Ga15SbN16 (space group P3m1, trigonal) / HSE06 with spin-orbit coupling / narrowing of HSE06's band gap by spin-orbit coupling: 0.00 eV